Crystal  Symmetry  System  Method  Result
trigonal CuBeAlSi$_2$S$_7$  P3$_1$  -  r2SCAN  density 2.47 g/cm³; energy above competing phases 94 meV/atom; cohesive energy 4.25 eV/atom
Fm-3m NaBr(100) on P-3m1 La2O2S(0001)  -  -  r2SCAN+rVV10  work of separation 0.324 J/m²; shortest distance across 2.59 Å; interface dipole 0.203 eV
ErIr3B2  P6/mmm  partner: Cu(001)  r2SCAN+rVV10  work of adhesion to Cu(001) by r2SCAN+rVV10 3.46 J/m²; wetting ratio with Cu(001) by r2SCAN+rVV10 0.85
NaCl(100) on top of KZnF$_3$(100), fit 3  -  -  r2SCAN+rVV10 with HSE06 band edges  valence offset (film less substrate) 0.0812 eV; conduction offset (film less substrate) 0.389 eV